DFT results

Compound	System	Theory	Remark	⁶⁷Zn NMR quadrupolar coupling parameter C_Q [MHz]
InGaZnO4 quenched into the amorphous state at 3 K ps⁻¹	Zn atom (bonded to 4 O at 1.92 to 2.09 Å), non-defective cell, melt-quench realization 4	LAK on r²SCAN geometries	such values missed their lab check; a learned potential made the glass	-25.4